First-principles data

* BaMgAsH (space group P3m1, trigonal), (11$\bar{2}$0) slab, 9.0 Å film: DFT (PBEsol) electron affinity 2.67 eV
* K2Ti2O5 (space group C2/m), (010) surface, 7.5 Å film: vdW-DF3-opt1 electron affinity 1.93 eV
* CsRbPtC$_2$ (space group P3m1, trigonal), (11$\bar{2}$0) slab, 8.2 Å film: HLE17 electron affinity 1.90 eV
* BaZnO$_2$ (space group Pna2$_1$, orthorhombic), (010) slab, 7.3 Å film: DFT (PBEsol) electron affinity 2.03 eV
* BaCuPS4 (space group I-4), (100) surface, 13.5 Å film: AM05 electron affinity 2.39 eV
* LiBaGaP$_2$ (space group C2/m, monoclinic), (100) slab, 10.8 Å film: DFT-LDA electron affinity 3.09 eV
* ZnBi$_2$F$_8$ (space group C2/m, monoclinic), (010) slab, 11.0 Å film: WC (remark: doubtful: the cell may not be fully relaxed) electron affinity 3.28 eV
* In2Ga2AsSb3 (space group P3m1), (11-20) surface, 11.0 Å film: DFT-LDA electron affinity 4.35 eV
* Mg2MnCl6 (space group C2/m), sheet, 2 layers: DFT (r2SCAN) electron affinity 3.77 eV
* MgCrF$_6$ (space group P312, trigonal), (11$\bar{2}$0) slab, 4.8 Å film: DFT (r2SCAN) electron affinity 7.63 eV
* PdTl$_2$Cl$_6$ (space group Fm$\bar{3}$m, cubic), (111) slab, 11.2 Å film: DFT (PBEsol) electron affinity 5.83 eV
* BaHfSe$_3$ (space group Cmcm, orthorhombic), (001) slab, 13.0 Å film: DFT (r2SCAN) electron affinity 3.65 eV
* Mg$_2$CdZn$_2$Se$_5$ (space group I$\bar{4}$m2, tetragonal), (100) slab, 6.2 Å film: r²SCAN+D4 electron affinity 3.55 eV
* Mg$_3$MoN$_3$ (space group Cmcm, orthorhombic), (001) slab, 4.4 Å film: DFT (r2SCAN) electron affinity 2.75 eV
* Ag2GeS2Se (space group Cmc21), (100) surface, 17.7 Å film: r²SCAN+D3(BJ) electron affinity 4.45 eV
* CoTeMoO$_6$ (space group P2$_1$2$_1$2, orthorhombic), two-dimensional (2D) nanosheet, 2 layers: rVV10 (remark: not the ground state) electron affinity 5.71 eV
* Ti$_2$N$_2$S (space group Cmc2$_1$, orthorhombic), (010) slab, 11.8 Å film: hybrid DFT (HSE06) electron affinity 4.03 eV
* W$_2$S$_3$Te (space group P2/m, monoclinic), two-dimensional (2D) nanosheet, 3 layers: r²SCAN+D3(BJ) (remark: doubtful) electron affinity 3.49 eV
* CsK4H5 (space group C2/m), (010) surface, 8.1 Å film: HSEsol electron affinity 0.71 eV
* CuInO$_3$ (space group R3m, rhombohedral), (11$\bar{2}$0) slab, 10.2 Å film: DFT (PBEsol) (remark: doubtful: the cells may differ in a second way, such as a distortion that only some of them made, so their differences needn't come from the stated change) electron affinity 5.79 eV
* Rb$_2$CdO$_2$ (space group Pbcn, orthorhombic), (001) slab, 12.6 Å film: PBEsol+D3 electron affinity 1.32 eV
* Mg$_2$SeI$_2$ (space group R$\bar{3}$m, rhombohedral), two-dimensional (2D) nanosheet, 2 layers: rMS-RPBEl electron affinity 3.01 eV
* PbTe$_2$ (space group Pnnm, orthorhombic), (001) slab, 9.5 Å film: HISS+SOC electron affinity 4.14 eV
* YbBr$_2$ (space group Pnnm, orthorhombic), (110) slab, 9.3 Å film: hybrid DFT (HSE06) (remark: 4f levels left out) electron affinity 2.69 eV
* SnZnSSe, sheet: HISS (remark: doubtful) electron affinity 3.71 eV
* ScTeI (space group Pmmn, orthorhombic), two-dimensional (2D) nanosheet, 3 layers: HISS electron affinity 4.08 eV
* AgSbS$_2$ (space group P2/c, monoclinic), (001) slab, 10.8 Å film: hybrid DFT (HSE06) electron affinity 3.78 eV
* Cd$_3$STe$_2$ (space group Imm2, orthorhombic), (100) slab, 11.1 Å film: hybrid DFT (HSE06) electron affinity 3.80 eV
* Ca$_3$VN$_3$ (space group Cmcm, orthorhombic), (001) slab, 12.5 Å film: DFT-LDA electron affinity 2.12 eV
* Hf2CN4 (space group P-3m1), (11-20) surface, 8.8 Å film: DFT (PBEsol) electron affinity 3.06 eV
* NaO (space group Immm), (100) surface, 12.5 Å film: hybrid DFT (HSE06) electron affinity 1.06 eV
* NaH$_3$ZnO$_3$ (space group P4$_2$bc, tetragonal), (110) slab, 7.6 Å film: DFT (PBEsol) electron affinity 3.02 eV